Calculated properties

With RPBE, we obtain for grain-boundary Sc in fcc Cu, S11 (113)[1-10] symmetric tilt boundary (solute coverage of one atom per 0.85 nm²) (remark: the same calculation in r2SCAN missed its lab check) a min E_seg vs. substitutional solute in bulk Cu (E_seg < 0: segregation favored) of -0.30 eV.